Computed values

- low-density amorphous InGaZnO4 (5.24 g/cm³), In atom (bonded to 6 O; to 5 O without the defect; 2.57 Å from the defect) at an O vacancy holding two H (charge +2; as one H on metal and a hydroxyl; the missing O was bonded to 2 Ga and 1 Zn; nearest metals Ga at 1.9 Å, Ga at 1.9 Å, Zn at 2.6 Å, In at 3.6 Å and Ga at 3.8 Å): r2SCAN (remark: such values missed their lab check, which had only other elements; a learned potential made the glass; the sign means little, as η is near 1) ¹¹⁵In C_Q 299 MHz, ηQ 0.98